r2SCAN+rVV10 predicts that tetragonal Hg5Te4Se in #82 has a calculated band gap of 0.00 eV.
HSE06 without dispersion (on r2SCAN+U+rVV10's structures) gives triclinic Mn7As10O18Br8 in #2 (scheme: MBD-FI, parts: layers) a HSE06 exfoliation energy without dispersion correction of -0.9 meV/Å^2.
PET-MAD, on structures that it relaxed and DFT didn't gives the (111) face of cubic Sc2Pd in #227 (remark: on the Sc side of (111), C next to Pd and Sc, O to Sc) a ΔE‡(CO* dissociation, MLIP//MLIP) of 0.04 eV and a dissociative adsorption energy of CO with fragments on neighboring sites, relaxed and evaluated with a machine-learned potential of -5.08 eV.
r2SCAN+rVV10 predicts that YNiGa3Ge in I4mm has a cell volume per atom of 17.1 Å^3/atom.
hybrid DFT (HSE06) predicts that tetragonal CuAlSnSe4 in #82 has a calculated direct gap E_g^dir of 1.77 eV, a calculated SOC-corrected band gap of 1.71 eV, a density of 4.90 g/cm3 and a formation energy with respect to competing phases of 5 meV per atom. Experiment gives CuAlSnSe4 (tetragonal) a band gap of 1.9 eV.
DFT (r2SCAN) predicts that cubic Ti2TcRh in #225 has a magnetization M of 0.00 Bohr magnetons per atom.
DFT (r2SCAN) gives the (30-31) face of hexagonal ThCo3Si2 in #191 a work function of 3.81 eV.
DFT (r2SCAN) gives the (0001) face of rhombohedral CuGeAsTe in #160 (slab: large) a COOH adsorption energy (r2SCAN) of -0.54 eV, a HCOO adsorption energy (r2SCAN) of -1.52 eV and a r²SCAN relative adsorption energy ΔΔE_ads(COOH − HCOO) of 0.98 eV.
RPBE predicts that Ta5Nb3 in P4/mmm (slab: large) has a RPBE adsorption energy of F of -1.688 eV.
DD-r2SCANH with spin-orbit coupling gives monoclinic LiInW2O8 in #15 a calculated band gap of 5.47 eV.
DD-r2SCANH with spin-orbit coupling predicts that monoclinic GaAl2N3 in #8 has a DD-r2SCANH minimum direct gap minus fundamental gap of 0.00 eV.
DFT (r2SCAN) gives 211 MAX phase V2AlC (element: O) an avg. E_bind per interstitial O atom of 4.40 eV and a volume expansion upon O insertion of 25.9 %.